Computed values

RPBE gives the Σ11 (332)[1-10] symmetric tilt grain boundary in bcc Mo (pulled along its normal at 0 K with the lateral lattice held, 38-site bicrystal 4.5 Å across at its narrowest with boundaries 13 Å apart) (remark: not checked against measurements) a change in the ideal tensile strength from the perfect crystal's (that being pulled the same way in its smallest cell) of -39.3 %.